Calculated properties

compound	system	method	remark	⁹¹Zr isotropic hyperfine coupling constant [MHz]
m-zirconium dioxide	tantalum–chlorine defect pair (Ta_Zr–Cl_O), charge +1, spin 1/2, on the O site with 3 Zr at a mean 2.09 Å, about C1 symmetry, nucleus: Zr with 7 O at 2.05 to 2.26 Å, 3.49 Å from the atom with the most spin	r2SCAN on HSE06 geometries	hardly checked against measurements for such a metal; the isotropic part is numerically unsure by about 3 MHz; the isotropic part lacks core polarization; in a test radical the isotropic part was over 25% off the all-electron value	-5.47